Simulation summary

| compound | space group | method | volumetric mass density [g/cc] | formation energy ΔE$_{cp}$ relative to the most competing phases [meV per atom] |
|---|---|---|---|---|
| Dy$_{4}$Te$_{3}$S$_{4}$ | C2/m | DFT (r2SCAN) | 6.33 | -1 |